{"compound": "Pd₂PtBa₄", "space_group": "I4̄2d", "system": "aluminum on the platinum site (AlPt), site fraction 1/4", "method": "r²SCAN", "a [angstrom]": 9.841, "c-axis lattice parameter [angstrom]": 9.806, "mean distance between the dopant and its 8 nearest neighbours [angstrom]": 3.504, "lattice volume change on a per-atom basis [%]": 2.050}
{"compound": "TaW3Se6Te2", "space_group": "P-6m2", "method": "r²SCAN+rVV10", "a [angstrom]": 3.394, "c-axis lattice parameter [angstrom]": 26.74}
{"compound": "Fe₁₃Ge₃", "space_group": "Pm3̄m", "system": "bismuth on the iron site (BiFe) (site 2 of 4), site fraction 1/26", "method": "r²SCAN", "a [angstrom]": 5.827, "mean distance between the dopant and its 8 nearest neighbours [angstrom]": 2.644, "lattice volume change on a per-atom basis [%]": 3.056}
{"compound": "Co₂CeB₂C", "space_group": "I4/mmm", "method": "r²SCAN", "a [angstrom]": 3.612, "c-axis lattice parameter [angstrom]": 9.971, "density [g/cm^3]": 7.446, "mean nearest-neighbor separation [angstrom]": 1.871, "mean bond length at the Co site for 4-fold coordination [angstrom]": 2.049}
{"compound": "Ga₂Si₂O₇", "space_group": "C2/m", "method": "HSE06", "a [angstrom]": 6.262, "cell length b [angstrom]": 8.088, "c-axis lattice parameter [angstrom]": 4.669, "density [g/cm^3]": 4.473, "mean nearest-neighbor separation [angstrom]": 1.673, "angle β between the conventional lattice vectors a and c [°]": 105.0}
{"compound": "AlK₂H₅", "space_group": "P4/mmm", "system": "silicon on the aluminum site (SiAl), site fraction 1/4", "method": "r²SCAN", "a [angstrom]": 5.850, "c-axis lattice parameter [angstrom]": 3.638, "mean distance between the dopant and its 6 nearest neighbours [angstrom]": 1.627, "lattice volume change on a per-atom basis [%]": 1.056}
{"compound": "Mg3Cd3Zn2O8", "space_group": "C2/m", "system": "Al substituting for Zn, 1 in 4", "method": "r²SCAN", "a [angstrom]": 20.48, "cell length b [angstrom]": 3.078, "c-axis lattice parameter [angstrom]": 5.560, "mean distance between the dopant and its 6 nearest neighbours [angstrom]": 1.996, "lattice volume change on a per-atom basis [%]": 0.556}
{"compound": "Bi₂O₂Te", "space_group": "I4/mmm", "system": "ruthenium on the bismuth site (RuBi), site fraction 1/10", "method": "PBEsol", "a [angstrom]": 3.922, "c-axis lattice parameter [angstrom]": 12.86, "mean distance between the dopant and its 4 nearest neighbours [angstrom]": 2.563, "lattice volume change on a per-atom basis [%]": -0.459}
{"compound": "Mo₂WSe₂Te₄", "space_group": "P6̄m2", "system": "bismuth on the tellurium site (BiTe) (site 2 of 2), site fraction 1/16", "method": "r²SCAN+rVV10", "a [angstrom]": 3.444, "c-axis lattice parameter [angstrom]": 21.64, "mean distance between the dopant and its 3 nearest neighbours [angstrom]": 2.862, "lattice volume change on a per-atom basis [%]": 0.104}
{"compound": "Hg8SeTe7", "space_group": "P-42m", "system": "Sb substituting for Te (site 2 of 4), 1 in 14", "method": "r²SCAN", "a [angstrom]": 6.490, "c-axis lattice parameter [angstrom]": 13.14, "mean distance between the dopant and its 4 nearest neighbours [angstrom]": 2.729, "lattice volume change on a per-atom basis [%]": -0.413}
{"compound": "AgLuTe₂", "space_group": "P3̄m1", "system": "iodine on the tellurium site (ITe), site fraction 1/18", "method": "r²SCAN", "a [angstrom]": 4.305, "c-axis lattice parameter [angstrom]": 7.004, "mean distance between the dopant and its 6 nearest neighbours [angstrom]": 3.232, "lattice volume change on a per-atom basis [%]": 0.155}
{"compound": "CdPb₅S₆", "space_group": "C2/m", "method": "HSE06", "a [angstrom]": 7.240, "cell length b [angstrom]": 12.44, "c-axis lattice parameter [angstrom]": 7.242, "density [g/cm^3]": 7.247, "mean nearest-neighbor separation [angstrom]": 2.828, "angle β between the conventional lattice vectors a and c [°]": 109.6}
{"compound": "Ga₃PdPt₄Sr₂", "space_group": "P4̄m2", "system": "silicon on the gallium site (SiGa) (8-fold site), site fraction 1/12", "method": "r²SCAN", "a [angstrom]": 4.214, "c-axis lattice parameter [angstrom]": 10.97, "mean distance between the dopant and its 8 nearest neighbours [angstrom]": 2.846, "lattice volume change on a per-atom basis [%]": -0.164}
{"compound": "hexagonal Ti₅Si₃", "measured": "a = 7.448 Å (Mn5Si3 type)", "method": "r²SCAN", "a [angstrom]": 7.445, "c-axis lattice parameter [angstrom]": 5.113}
{"compound": "Bi₂AuY", "space_group": "P4/mmm", "method": "r²SCAN", "a [angstrom]": 4.859, "c-axis lattice parameter [angstrom]": 4.357}
{"compound": "CsPbAs", "space_group": "Cm", "method": "r²SCAN", "a [angstrom]": 7.594, "cell length b [angstrom]": 4.393, "c-axis lattice parameter [angstrom]": 7.309}
{"compound": "CoBaSO", "space_group": "P2₁/m", "system": "sodium on the barium site (NaBa), site fraction 1/8", "method": "HSE06", "a [angstrom]": 3.972, "cell length b [angstrom]": 6.086, "c-axis lattice parameter [angstrom]": 6.719, "mean distance between the dopant and its 4 nearest neighbours [angstrom]": 2.913, "lattice volume change on a per-atom basis [%]": -0.347}
{"compound": "FeLa", "space_group": "R3̄m", "method": "PBEsol", "a [angstrom]": 3.941, "c-axis lattice parameter [angstrom]": 21.20}
{"compound": "SnWS₃Se", "space_group": "Pmm2", "system": "gallium on the tin site (GaSn) (next to 6 S), 12.5% Ga doping", "method": "rVV10", "remark": "doubtful: the k-mesh, or the interpolation on it, may be too coarse", "a [angstrom]": 3.413, "cell length b [angstrom]": 11.01, "c-axis lattice parameter [angstrom]": 7.015, "mean distance between the dopant and its 6 nearest neighbours [angstrom]": 2.879, "lattice volume change on a per-atom basis [%]": -1.060}
{"compound": "monoclinic NbYO₄", "system": "sodium on the niobium site (NaNb), site fraction 1/4", "method": "HSE06", "a [angstrom]": 7.713, "cell length b [angstrom]": 11.18, "c-axis lattice parameter [angstrom]": 5.388, "mean distance between the dopant and its 4 nearest neighbours [angstrom]": 2.231, "lattice volume change on a per-atom basis [%]": 4.118}
{"compound": "TlSbSe₂", "space_group": "P1", "method": "PBEsol", "a [angstrom]": 4.087, "cell length b [angstrom]": 8.996, "c-axis lattice parameter [angstrom]": 12.48}
{"compound": "LuAgSn", "system": "(10-10) film, about 8 Å thick", "method": "PBEsol", "a [angstrom]": 4.624, "cell length b [angstrom]": 7.148, "mean nearest-neighbor separation [angstrom]": 2.852, "out-of-plane distance between the outermost atoms [angstrom]": 6.776}
{"compound": "ZnAu₄Sr₂Ge₃", "space_group": "P4̄m2", "method": "r²SCAN", "a [angstrom]": 4.487, "c-axis lattice parameter [angstrom]": 10.58}
{"compound": "Sc2PdCuAl4", "space_group": "Amm2", "system": "Ti substituting for Sc (next to 10 Al and 3 Cu), 1 in 8", "method": "r²SCAN", "a [angstrom]": 6.626, "cell length b [angstrom]": 4.135, "c-axis lattice parameter [angstrom]": 9.672, "mean distance between the dopant and its 13 nearest neighbours [angstrom]": 2.984, "lattice volume change on a per-atom basis [%]": -1.115}